a free-standing (-111) film of 2 cation layers cut from monoclinic (P21/c) ZrO2, in-plane lattice relaxed, with areas as cut, bare; r2SCAN+rVV10 (remark: not checked against measurements); effective CN in cation plane 1, numbered from the surface inward and averaged over both faces: 6.0
freestanding Hf0.5Zr0.5O2 membrane with (001) faces and 4 cation layers, derived from the polar oIII polymorph (Pca2_1), alternately stacked Hf and Zr planes, polar direction parallel to c, bare faces designated by the polarization of the bulk-truncated slab; r2SCAN+rVV10 (remark: not checked against measurements; the film left that phase as it relaxed, and what it became depends on the search); effective coordination number CN_eff for cation plane 1, starting from the surface with positive polarization charge: 4.9; effective coordination number CN_eff for cation plane 2, starting from the surface with positive polarization charge: 6.1; effective coordination number CN_eff for cation plane 3, starting from the surface with positive polarization charge: 6.1; effective coordination number CN_eff for cation plane 4, starting from the surface with positive polarization charge: 4.9
a free-standing (100) film of 2 cation layers cut from α-PbO2-type (Pbcn) TiO2, indexed on a 4.5 × 5.5 × 4.9 Å cell, bare; r2SCAN+rVV10 (remark: not checked against measurements; the film left that phase as it relaxed, and what it became depends on the search); effective CN in cation plane 1, numbered from the surface inward and averaged over both faces: 4.5
a free-standing (111) film of 5 cation layers cut from monoclinic (P21/c) HfO2, with 2 × (O replaced by NH) on each face per 49 Å² cell; r2SCAN+rVV10 (remark: not checked against measurements); effective CN in cation plane 1, numbered from the surface inward and averaged over both faces: 5.6; effective CN in cation plane 2, numbered from the surface inward and averaged over both faces: 6.8; effective CN in cation plane 3, numbered from the surface inward and averaged over both faces: 6.7
unsupported 6-cation-layer slab model of the rutile (P42/mnm) GeO2 (101) surface, -2% in-plane biaxial strain, unpassivated; r2SCAN+rVV10 (remark: not checked against measurements); effective CN in cation plane 1, numbered from the surface inward and averaged over both faces: 4.7; effective CN in cation plane 2, numbered from the surface inward and averaged over both faces: 5.9; effective CN in cation plane 3, numbered from the surface inward and averaged over both faces: 6.0
freestanding (0001)-oriented film of wurtzite AlN (P63mc, 6 cation layers thick), 2×2 supercell, 3 Cl⁻ adsorbed on the positive surface and as many H⁺ on the negative surface per 33 Å² cell; r2SCAN+rVV10 (remark: not checked against measurements); effective coordination number CN_eff for cation plane 1, starting from the surface with positive polarization charge: 4.0; effective coordination number CN_eff for cation plane 2, starting from the surface with positive polarization charge: 4.0; effective coordination number CN_eff for cation plane 3, starting from the surface with positive polarization charge: 4.0; effective coordination number CN_eff for cation plane 4, starting from the surface with positive polarization charge: 4.0; effective coordination number CN_eff for cation plane 5, starting from the surface with positive polarization charge: 4.0; effective coordination number CN_eff for cation plane 6, starting from the surface with positive polarization charge: 3.9